potassium barium bismuth oxide KBa₂BiO₅ (Immm), biaxial ε_∥ = -1%, (010) plane by PBEsol (remark: without LO-TO splitting) -> top optical phonon 574 cm-1
intermetallic Pt₂AgAu₅ (I4/mmm), [110] axis strained uniaxially by -2% by PET-OMAD-S (machine-learned potential) (remark: without LO-TO splitting) -> top optical phonon 179 cm-1
paramontroseite VO₂ (Pnma), biaxial ε_∥ = -1%, (001) plane by r2SCAN (remark: without LO-TO splitting) -> top optical phonon 620 cm-1; vs observed: unstrained VO2 (low-temperature phase, P21/c): highest zone-centre phonon = 710 cm⁻¹ (infrared-active, E perpendicular to a_m, infrared spectroscopy)
MgNiCuZn (F-43m), at 5 GPa by PET-OMat-S (machine-learned potential) (remark: without LO-TO splitting) -> top optical phonon 320 cm-1
CaRh3GaGe (P-6m2) by HSE06 (remark: without LO-TO splitting) -> top optical phonon 292 cm-1
rubidium lead iridium hydride RbPbIrH₆ (P3m1) by r2SCAN (remark: without LO-TO splitting) -> top optical phonon 2064 cm-1
Mg7In (P-6m2) by BEEF-vdW (remark: without LO-TO splitting) -> top optical phonon 259 cm-1
ordered Cs₁.₅Rb₀.₅Te (P-4m2), biaxial ε_∥ = -1.5%, (001) plane by PBEsol (remark: without LO-TO splitting) -> top optical phonon 82 cm-1
strontium niobium oxide Sr₂NbO₄ (I4/mmm), [110] axis strained uniaxially by +2% by PBEsol (remark: without LO-TO splitting) -> top optical phonon 621 cm-1
BeCu2SnTe4 (I-4), -0.8% uniaxial strain along [100] by MACE-MPA-0 (machine-learned potential) (remark: without LO-TO splitting) -> top optical phonon 438 cm-1
Pb4Se2STe (Cm), +1% uniaxial strain along [001] by HSE06 (remark: without LO-TO splitting) -> top optical phonon 169 cm-1
intermetallic NbMn₄Al (F-43m) by PBEsol (remark: without LO-TO splitting) -> top optical phonon 387 cm-1